Simulation summary

MoFeO3 (C2/m) was studied in r2SCAN+U, where its spin-spiral twist rate q equals 293 ° per nm, its pitch length of the magnetic spiral equals 12 Å and its canting angle from collinear alignment of the spin spiral's closest spins that rotate relative to each other equals 85 °.
Within r2SCAN+U, NiCuGeO4 (Imma) (remark: with a gain too small to trust) is found to have a spin-spiral twist rate q of 354 ° per nm, a pitch length of the magnetic spiral of 10 Å and a canting angle from collinear alignment of the spin spiral's closest spins that rotate relative to each other of 72 °.